According to vdW-DF-C09, MoTi5N6 (I4/mmm) has a density of states within about 0.4 eV of the Fermi level of 0.782 states/eV per atom.
According to r²SCAN, Ti5HfC2N4 (Pmm2) has a density of states within about 0.4 eV of the Fermi level of 0.346 states/eV per atom.
At the HSE level, CrV (Cmmm) shows a density of states within about 0.2 eV of the Fermi level of 0.619 states/eV per atom and a mean Fermi velocity of 6.412 10⁵ m/s.
According to SG4, Nb substituting for Zr in ZrSnSe4 (Pmn21) (1 in 4) (remark: doubtful: it includes the strain energy of another functional's geometry) has a substitution energy of 1.33 eV.
At the r²SCAN level, InAl5As6 (P31m) shows a theoretical band gap of 1.91 eV.
At the LAK level, CoTi3Zr3SeS (P-6) shows a density of states within about 0.4 eV of the Fermi level of 0.706 states/eV per atom.
According to r²SCAN, neutral Ir on the Ti site (Ir_Ti) in Ir5Ti (Cmmm) (36-atom cell, Ir-rich) (remark: doubtful) has a formation energy of 0.28 eV.
At the HISS level, Sc4Fe2Si3Ge (Cm) shows a theoretical band gap of 0.00 eV.
According to r²SCAN, the neutral Pd self-interstitial (Pd_i) in In2Pd (I4/mcm) (24-atom cell) has a largest shift of a host atom of 0.729 Å.
According to r²SCAN, a neutral Ta vacancy (V_Ta) (site 1 of 3) in FeMo4Ta5 (P4/mmm) (40-atom cell) has a density of states within about 0.4 eV of the Fermi level of 0.725 states/eV per atom, a spin polarisation near the Fermi level of 6.77 % and a largest spin moment on one atom of 1.751 μB.
At the GGA-PBEsol level, the Ag2SrS2 (0001) surface (P-3m1) (20.7 Å film) shows a surface energy of 0.38 J/m².
At the LDA level, the AlCu2 (001) surface (Cmcm) (6.4 Å film) (remark: doubtful: it includes the strain energy of another functional's geometry) shows a surface energy of 1.50 J/m².